Simulation summary

Compound  Space group  Functional  R(450 nm) [%]  R(550 nm) [%]  R(633 nm) [%]  R(650 nm) [%]
Ni5Cu3Zn3  No. 1  r²SCAN  54  58  61  62
Sc3SiN2  No. 194  r²SCAN  43  45  49  51
AgMnOSe  No. 129  r²SCAN  23  16  9  11
La8RhIr3Au3  No. 166  r²SCAN  39  42  54  56
Ca2MgAg4Ga3  No. 115  r²SCAN  57  78  80  80
Ca3Ni2Zn9  No. 71  r²SCAN  61  64  65  65
Fe4Pd5Pt  No. 123  r²SCAN  60  63  66  66
La12Ni6In  Im-3  r²SCAN  53  57  60  61
Sr2PdSn  No. 38  r²SCAN  51  46  52  55
Ca2Ir2ZnGe3  Cm  r²SCAN  40  50  57  57
L11 PtAg  -  r²SCAN  51  59  65  66
Y6CN2S3  No. 12  r²SCAN  20  19  11  11
Ta2V3Mn  No. 166  r²SCAN  64  62  64  63
MgHf4Rh5  No. 123  r²SCAN  34  40  50  53
Mg4Ni2Sn5  No. 10  r²SCAN  70  71  73  74
Ag3Au12In  P-6m2  r²SCAN  53  74  85  86
Y2Ru2Sn  No. 71  r²SCAN  48  52  53  54
Y3Ir5B2  No. 127  r²SCAN  45  54  58  57
Ca2Ga5Ge  Cmcm  r²SCAN  61  59  58  58
Ca2Pt7Al12  No. 174  r²SCAN  48  55  60  60
LaYAl2  No. 38  r²SCAN  51  48  49  49
HP-LaPtSn  -  r²SCAN  47  49  57  58
MgPd3  No. 139  r²SCAN  58  59  57  56
Ca2Cu2Zn  No. 71  r²SCAN  59  69  73  74
Rb2Mg5Tl3  No. 139  r²SCAN  63  62  61  62
CaRh4In3  P4/mmm  r²SCAN  50  50  55  55
Pt2AuGa4  C2/m  r²SCAN  47  51  59  61
LaNiAs  P63/mmc  r²SCAN  40  45  47  46
GaHfTa2N2  No. 194  r²SCAN  64  57  57  56
V2W3Mo4  No. 164  r²SCAN  56  56  58  59
Sr2AuZn3Sn4  No. 115  r²SCAN  56  57  52  51
TiNb2AuN  No. 123  r²SCAN  56  57  57  57